Computed values

compound  symmetry  system  functional  result
In2Al2N2PAs  Pmm2  +2% biaxial strain in the (100) plane  r²SCAN+D4  density of states within about 0.2 eV of the Fermi level 0.117 states/eV per atom
ScLiSTe  P3m1  on the lattice of LiLuSTe  GGA-PBEsol  lowest optical phonon at the zone centre (negative if imaginary) 105.8 cm⁻¹